Computed values

rutile TiO2, titanium-site iron (Fe_Ti), net spin 4 μB at charge 0 and 5 μB at charge -1
functional: r2SCAN
remark: depends on the cell's size; such values missed their lab check
relaxation energy (charge 0, from the geometry of charge -1): 0.89 eV
Huang Rhys factor (charge 0, from the geometry of charge -1): 18
effective phonon energy (charge 0, along the 0/-1 configuration coordinate): 43 meV
relaxation energy (charge -1, from the geometry of charge 0): 1.14 eV
Huang Rhys factor (charge -1, from the geometry of charge 0): 23
effective phonon energy (charge -1, along the 0/-1 configuration coordinate): 44 meV

a Si dangling bond (backed by one Ge, one O and one Si) near the interface of HfO2/SiO2 on Si0.75Ge0.25(001) strained to Si, 0.6 Å into the Si0.75Ge0.25 from interface 1, the upper (001) face of Si0.75Ge0.25 against SiO2, total charge 0, reaction: Si• + HF → Si-F + H
functional: LC-ωPBE
remark: one path at one site in one model; an end point may not be fully relaxed; not checked against measurements
reaction energy from separated reactants to separated products: -0.20 eV